Within PBE0-D3(BJ)//ωB97X-D3(BJ), the reactant complex of the gas-phase ligand exchange SiH(N(CH3)2)3 + Al(CH3)3 → Si(CH3)(N(CH3)2)3 + AlH(CH3)2 (singlet) (remark: not checked against measurements) is found to have an enthalpy change from the free reactants at 298 K of -78.3 kJ/mol.